linear response in r2SCAN gives YPd2In (Fm-3m) a r2SCAN electron-phonon coupling strength of 0.62. r2SCAN meta-GGA predicts that In3AgAs2Se2 (P-4m2) has a mass per unit volume of 5.57 g/cm3, a decomposition energy ΔE_d (compound minus competing phases) of 7 meV atom⁻¹, a cohesive energy of 3.06 eV atom⁻¹ and a DOS at the Fermi level of 0.00 per eV per atom. DFT (PBEsol) gives Ru3Ge7 (Im-3m) a modulus of elasticity in shear of 40 GPa and a Young's modulus E of 110 GPa. r2SCAN meta-GGA predicts that the (10-10) surface of 4H-Ag has a γ_surf of 1.0 J/m^2. Measurements on Ag (Fm-3m) find a mean surface energy of 1.14 J/m² (crystal-vapor). optB86b-vdW gives ilmenite NbLiO3 a net magnetic moment μ of 0.0 μ_B/atom. r2SCAN+rVV10 predicts that W2N (P6_3/mmc) has an atomic volume of 12 Å^3/atom. Boltzmann equation in r2SCAN predicts that HfDy2S5 (Pnma) has an off-diagonal share of the lattice thermal conductivity at room temperature from r2SCAN Boltzmann transport of 8.34 %, a r2SCAN Boltzmann-transport lattice thermal conductivity anisotropy (highest/lowest direction) at room temperature of 1.36, a κ_lat along the lowest-conductivity axis (T = 300 K, BTE, r²SCAN) of 2.61 W m-1 K-1, an average phonon linewidth-to-frequency ratio at room temperature from the Boltzmann transport equation with r2SCAN of 1.88 % and an orientationally averaged κ_lat at room temperature from r2SCAN of 3.19 W m-1 K-1. r2SCAN+U+rVV10, with HSE06's ε∞ predicts that MoMnTeO6 (P2_12_12) has a static dielectric constant of 17. r2SCAN meta-GGA gives TaTiLuO6 (P2_1/c) a bulk modulus B of 167 GPa. Meep, on r2SCAN with the gap of HSE06 gives TiRb2O3 (Cmce) a flat-lens zone efficiency at λ = 633 nm of 13.9 %. HSE06 hybrid DFT predicts that Pd3SrO6 (Cmmm) has an atomic volume of 12 Å^3/atom. DFT (PBEsol) gives Co2Fe2Ge (R-3m) an average current spin polarisation with electron–phonon scattering alone of 79 %, a maximum spin polarization of the phonon-limited current over all directions of 80 %, an absolute value of the average spin polarisation of the phonon-limited current of 79 % and a phonon-limited resistivity along the most conductive direction at room temperature of 6.76 μΩ·cm.